Computed values

PBE run on AlGaNP in Pm, [001], [100] shear strain component = +1.5% finished: average nearest-neighbour interatomic distance = 2.060 angstrom, shortest Ga–X distance (X in the first shell) = 1.991 angstrom, largest Ga–ligand distance in the first coordination shell = 2.365 angstrom
rev-vdW-DF2 run on ordered W₀.₇₅Mo₀.₂₅Se₂ in Pmm2, (010)-plane biaxial strain: +3%, cell clamped out of plane finished: average nearest-neighbour interatomic distance = 2.564 angstrom, shortest Se–X distance (X in the first shell) = 2.559 angstrom, largest Se–ligand distance in the first coordination shell = 2.570 angstrom
PBE run on PtSb in P6₃/mmc, lattice fixed to that of PtBi finished: average nearest-neighbour interatomic distance = 2.847 angstrom, average of the 6 shortest interatomic distances from the Sb site = 2.912 angstrom
LDA run on Sc₂BiAlO₆ in R3, lattice fixed to that of Sc₂InAlO₆ finished: average nearest-neighbour interatomic distance = 1.951 angstrom, average of the 6 shortest interatomic distances from the Bi site = 2.352 angstrom
PBEsol run on Ba₂Mn₂Sb₂O in P6₃/mmc, (0001)-plane biaxial strain: +2%, cell clamped out of plane finished: average nearest-neighbour interatomic distance = 2.549 angstrom, shortest Ba–X distance (X in the first shell) = 2.736 angstrom, largest Ba–ligand distance in the first coordination shell = 3.544 angstrom
PBEsol run on InPGe in P6₃/mmc, lattice fixed to that of InBGe finished: average nearest-neighbour interatomic distance = 2.433 angstrom, average of the 3 shortest interatomic distances from the P site = 2.032 angstrom
r2SCAN run on Al₄TeSeS₂, free-standing 2D crystal finished: average nearest-neighbour interatomic distance = 2.414 angstrom, z_max − z_min of the atomic positions = 4.981 angstrom, cell length a = 3.753 angstrom, unit-cell edge length b = 6.471 angstrom, average of the 4 shortest interatomic distances from the Al site = 2.476 angstrom
PBE run on Sr₂HfPbO₆ in P4/mmm, lattice fixed to that of Sr₂TiPbO₆ finished: average nearest-neighbour interatomic distance = 2.212 angstrom, average of the 6 shortest interatomic distances from the Hf site = 2.044 angstrom
PBEsol run on Mo3Nb3CN5 in P4mm, on the lattice of Ta3Nb3CN5 finished: average nearest-neighbour interatomic distance = 2.180 angstrom, average of the 6 shortest interatomic distances from the Mo site = 2.200 angstrom
PBEsol run on RuMoP in P-62m, lattice fixed to that of ZrMoP finished: average nearest-neighbour interatomic distance = 2.506 angstrom, average of the 11 shortest interatomic distances from the Ru site = 2.817 angstrom
r2SCAN run on SrAl2HfO6 in P4/mmm, on the lattice of BaAl2HfO6 finished: average nearest-neighbour interatomic distance = 1.996 angstrom, average of the 12 shortest interatomic distances from the Sr site = 2.764 angstrom
PBE+D3(BJ) run on HfTiSn₃S₅Se₅ in P3m1, (0001)-plane biaxial strain: -2.25%, cell clamped out of plane finished: average nearest-neighbour interatomic distance = 2.579 angstrom, shortest Se–X distance (X in the first shell) = 2.657 angstrom, largest Se–ligand distance in the first coordination shell = 2.671 angstrom